First-principles data

LaBiInS₄Cl (space group Cm, #8)
functional: WC
energy of mixing ΔE_mix (reference states: Bi₂InS₄Cl and La₂InS₄Cl, both in space group C2/m): -10.10 meV per atom